Simulation summary

According to r2SCAN+rVV10, FeGa2O4 (space group P-3m1, #164) has a DOS near EF (about ±0.2 eV) of 0.294 states/eV per atom, a spin polarisation near the Fermi level of -86.73 %, an arithmetic mean of the Voigt and Reuss shear moduli of 44.24 GPa, a Hill-averaged Young's modulus of 117.8 GPa, a C11 of 260.1 GPa and a C12 of 131.4 GPa.

According to PBEsol, BaYS2F (space group P4/mmm) has a volume of 24 A^3/atom.